## wurtzite AlN [P6_3mc], gold-for-aluminum substitution, charge -1, spin 1/2, about C3v symmetry, nucleus: Al with 4 N at 1.89 to 1.91 Å, 4.96 Å from the atom with the most spin
DFT-HSE06 results
remark: the isotropic part lacks core polarization
isotropic ²⁷Al HFCC: 11.5 MHz
²⁷Al anisotropic hyperfine constant b (A∥ = a + 2b): 1.49 MHz